Computed values

formula; case; functional; remark; overall reaction energy per removed atom [eV]
ZrF4(-111) in the β phase; reaction Zr* + 4 F* + 4 Hhfac(g) → Zr vacancy + Zr(hfac)4(g) + 4 HF(g) at a top Zr atom (originally bonded to 6 F), 1.80 nm² cell; HSE06-D3(BJ)//r²SCAN+rVV10; r2SCAN+rVV10 missed its lab check on which materials etch; 2.01